* BaCrAsO6 [P312, #149]: r2SCAN+U bulk modulus 110 GPa
* Ta6VPd [I4/mmm, #139]: r²SCAN magnetic moment 0.00 μB per atom
* Nb6AuAl [Pm-3, #200]: r²SCAN absorption of a small sphere in water (400 to 700 nm) 11 μm²/μm³, absorption of a small sphere in water (700 to 1350 nm) 3.3 μm²/μm³
* La2CoF8 [C2/m, #12]: r2SCAN+U electrons per atom (filled shells, F 2p) 5.5, band centre from the valence band top (filled shells, F 2p) -3.87 eV
* YAu2Sn [P63/mmc]: r²SCAN colour CIELAB (L*) 77, colour CIELAB (a*) 3, colour CIELAB (b*) 0.00, colour CIELAB (C*) 3
* InSb2Te4 [Cmcm]: r2SCAN+rVV10 reflectance (450 nm) 68 %, reflectance (550 nm) 68 %, reflectance (633 nm) 64 %, reflectance (650 nm) 64 %
* CaPb(CO3)2 [R-3, #148]: r2SCAN + spin-orbit coupling valence spin splitting 0.00 meV, valence spin splitting coefficient α 0.00 eV Å, conduction spin splitting 0.00 meV, conduction spin splitting coefficient α 0.00 eV Å
* Ga2HfCl4F2 [C2/m, #12]: r2SCAN+rVV10 electron effective mass 1.90 electron masses